Computed values

With SevenNet-l3i5 (machine-learned potential), we obtain for Ti3VO8 [C2/m] a bulk modulus B of 217 GPa.
Calculations on Mn3NiN [Pm-3m] with SevenNet-l3i5 (machine-learned potential) yield an E_f of -0.2 eV/atom.
With r2SCAN+rVV10, we obtain for a sheet of GeBiSbTe4 (-2% biaxial strain in its plane) (remark: doubtful) an EA of 4.0 eV.
With PBE+D3(BJ), we obtain for Al8Se5S3 [P3m1] a calculated band gap of 1.3 eV.
As measured, BP (F-43m) has a static permittivity of 11 (zincblende, 300 K). Calculations on zinc-blende BP [F-43m] with DFT-PBE yield a static dielectric constant κ of 9.
Calculations on WMoSe3Te [P3m1] with r2SCAN+rVV10 yield a calculated lowest direct bandgap of 1.057 eV.
With DFT-r2SCAN, we obtain for BaSrHf2O6 [Imm2] a lowest ω_opt(Γ) (< 0 if imaginary) of 26.07 1/cm, a ⟨ε_∞⟩ of 4.213 and a direction-averaged n(0) of 2.052.
With DFT-PBEsol, we obtain for a free-standing 2D crystal of TaS2 a work function Φ of 5.1 eV.